First-principles data

With PBEsol on r²SCAN geometries, we obtain for iron impurity atoms dissolved in NTa2 (space group P-31m, No. 162) (Δμ_i ≤ 0 and vacancy E_f ≥ 0 as the only bounds on the rich limits, no limits from other compounds) (remark: the same calculation in r2SCAN missed its lab check) a Ta-rich equilibrium activation enthalpy of diffusion via V_Ta, with its most stable site as the zero of energy of 5.53 eV and an equilibrium activation energy for diffusion by the Ta vacancy mechanism, relative to its most stable site (N-rich limit) of 3.95 eV.
Calculations on rhenium impurity atoms dissolved in NTa (space group P-62m, No. 189) (Δμ_i ≤ 0 and vacancy E_f ≥ 0 as the only bounds on the rich limits, no limits from other compounds) with optB86b-vdW on r²SCAN geometries (remark: the same calculation in r2SCAN missed its lab check; may not be converged with the cell's size; this route is in doubt) yield a Ta-rich equilibrium activation enthalpy of diffusion via V_Ta, with its most stable site as the zero of energy of 6.05 eV and an equilibrium activation energy for diffusion by the Ta vacancy mechanism, relative to its most stable site (N-rich limit) of 3.37 eV.